Task: estimate the r2SCAN meta-GGA result for Ti substituting for Bi in rhombohedral BiAlO3 [R3c] (1 in 8).
Answer: net magnetic moment of the simulation cell (spin only) 1 Bohr magnetons and maximum local spin moment 0.765 Bohr magnetons

Q: What does MS0 give for Na substituting for K in KHS [R3m] (1 in 12) (remark: doubtful: it includes the strain energy of another functional's geometry)?
A: The ΔE_sub is 0.51 eV.

Task: estimate the MACE-MPA-0 (machine-learned potential) result for Ca2MgCoRh [C2/c].
Answer: B_0 45 GPa

Task: estimate the r2SCAN meta-GGA result for Ge3Si2C [P3m1].
Answer: electronic DOS in a window of about ±0.4 eV centered on the Fermi energy 0.110 states/eV per atom

Q: What does MACE-MPA-0 (machine-learned potential) give for Mn3NiSn8 [P422] (remark: not the ground state)?
A: The Debye characteristic temperature from elastic data is 249.7 K.

Task: estimate the SevenNet-0 (machine-learned potential) result for Hf3Zr6N(0 1 0) surface [Cmc21] (8.4 Å slab).
Answer: surface formation energy 1.20 J m⁻²

Q: What does r2SCAN meta-GGA give for ordered Cd0.2Hg0.8S0.2Se0.8 [Imm2]?
A: The formation energy from the elements is -0.34 eV/atom.

Q: What does WC give for PtAgBi2 [P-3m1]?
A: The computed VBM–CBM gap is 0.00 eV.

Task: estimate the r2SCAN meta-GGA result for a Ga(B) center in AlBNP [Pmc21] (1-in-8 replacement).
Answer: ΔE_sub 0.22 eV

Task: estimate the HSE12+SOC result for Bi2Sb4S4Te5 [Cm] (remark: doubtful: the gap is so narrow that the bands may be crossed or inverted).
Answer: computed VBM–CBM gap 0.08 eV

Q: What does DFT (PBEsol) give for Pd2Au2Cu(1 1 0) surface [C2/m] (3.5 Å slab)?
A: The WF is 4.61 eV.

Task: estimate the HSE06 hybrid DFT result for Cu substituting for Ni in BaCaNi2Si2 [P4mm] (1 in 8).
Answer: electronic DOS in a window of about ±0.4 eV centered on the Fermi energy 0.531 states/eV per atom

Task: estimate the r2SCAN meta-GGA result for a Sn(Ga) center in CuGaW2O8 [C2/c] (1-in-4 replacement).
Answer: unit-cell edge length a 9.285 Å, unit-cell parameter b 11.41 Å, cell length c 4.940 Å, average of the 6 shortest interatomic distances from the doping site 2.071 Å and per-atom volume change ΔV/V_0 1.742 %

Q: What does BEEF-vdW give for a V(W)^× center (8-fold site) in TaW2Mo4 [I4mm] (35 atoms/cell)?
A: The electronic DOS in a window of about ±0.4 eV centered on the Fermi energy is 0.609 states/eV per atom.

Q: What does DFT (PBEsol) give for Hg2PoTe [P4/mmm]?
A: The volume is 28.1 Å³ per atom.

Q: What does DFT (PBEsol) give for ordered Cd0.6Zn0.4Se0.2Te0.8(0 1 0) surface [Imm2] (8.8 Å slab)?
A: The CBM depth below vacuum is 3.95 eV.

Q: What does HISS give for Ca substituting for Sr in SrRuIr2Ga4 [R-3m] (1 in 4)?
A: The electronic DOS in a window of about ±0.4 eV centered on the Fermi energy is 0.253 states/eV per atom.

Q: What does rVV10 give for Au2As4OF23 [P1]?
A: The electronic DOS in a window of about ±0.4 eV centered on the Fermi energy is 0.105 states/eV per atom.

Q: What does SCAN+rVV10 give for MgY2Sc(1 1 0) surface [P4mm] (9.9 Å slab) (remark: doubtful: it includes the strain energy of another functional's geometry)?
A: The surface formation energy is 1.11 J m⁻².

Task: estimate the vdW-DF3-opt2 result for a Hf(Ti) center (next to 6 Al and 6 Ti) in titanium aluminide [Pmma] (1-in-16 replacement) (remark: doubtful: it includes the strain energy of another functional's geometry).
Answer: ΔE_sub 0.29 eV

Q: What does r2SCAN meta-GGA give for a Ga(Ge) center in TiGeO4 [P21212] (1-in-8 replacement)?
A: The unit-cell edge length a is 4.440 Å, the unit-cell parameter b is 4.835 Å, the cell length c is 5.445 Å, the average of the 6 shortest interatomic distances from the doping site is 1.983 Å and the per-atom volume change ΔV/V_0 is 0.722 %.

Q: What does r2SCAN meta-GGA give for LaCu2P2(1 0 0) surface [I4/mmm] (7.7 Å slab)?
A: The electronic DOS in a window of about ±0.2 eV centered on the Fermi energy is 0.312 states/eV per atom.

Task: estimate the DFT (PBEsol) result for ordered Mg0.25Zn0.75S0.25Se0.75(11-20) surface [P3m1] (7.9 Å slab).
Answer: surface formation energy 0.37 J m⁻²

Task: estimate the r2SCANh result for Zn8N4HF3 [C222] (remark: doubtful: it includes the strain energy of another functional's geometry).
Answer: energy relative to the composition-weighted average of Zn2NF and Zn2NH in their I41/amd forms -3.996 meV/atom